compound; space group; system; functional; remark; result
monoclinic Ag2Sn3Se8; C2/m; neutral Ag vacancy defect, pure-element reservoirs, 26-atom supercell; r²SCAN; doubtful: it includes the strain energy of another functional's geometry; ΔE_f 1.0 eV
rhombohedral Sc4Co2Cu (0001) surface; R-3m; d_slab = 14.1 Å; MACE-MPA-0 (machine-learned potential); -; γ_surf 1.1 J m⁻²
tetragonal Mg2Rh5ZnB2; P4/mbm; -; r²SCAN+SOC; -; DOS within ~0.4 eV of E_F 0.317 states/eV per atom
monoclinic Nb2TaMo2W4; C2/m; -; r²SCAN; -; "average distance d_avg from W to the 8 nearest atoms 2.770 Å; average distance d_avg from Mo to the 8 nearest atoms 2.767 Å"